First-principles data

gaseous Zr(NHMe)(NMe2)3⁻, doublet, anion of: tris(dimethylamido)(methylamido)zirconium
functional: ωB97X-D3(BJ)
remark: the ion is at best metastable
shortest Zr-N distance (center to ligand): 2.114 Å
longest Zr-N distance (center to ligand): 2.141 Å
smallest N-Zr-N angle: 96 degrees
largest N-Zr-N angle: 150 degrees